Calculated properties

Formula, Method, Remark, Thermodynamic threshold (T = 0 K) [eV]
the gas-phase dissociative ionization e⁻ + VI4 → VI3 + I⁺ + 2 e⁻, B2GP-PLYP-D3(BJ)//ωB97X-D3(BJ), "not checked against measurements; includes a large, rough spin-orbit shift; an electronic state is unsure", 12.88